* Ba2TaS2Se2 (I4/mmm): HSE06 average DOS within approximately ±0.4 eV of the Fermi level 0.337 states/eV per atom
* cubic Ti2Ni (Fd-3m), Ti-site Sc (6-fold site), substitution level 1/16: HISS average DOS within approximately ±0.4 eV of the Fermi level 0.485 states/eV per atom
* monoclinic Pd2InF8 (C2/m), neutral H interstitial, 33 atoms per supercell: HSE06 (remark: doubtful: the average over energy may be far from the value at the Fermi level itself, and can even change the other way) average DOS within approximately ±0.4 eV of the Fermi level 0.109 states/eV per atom
* HfZr3CN3 (P4mm), neutral C vacancy, 32-atom cell: rev-vdW-DF2 average DOS within approximately ±0.4 eV of the Fermi level 0.309 states/eV per atom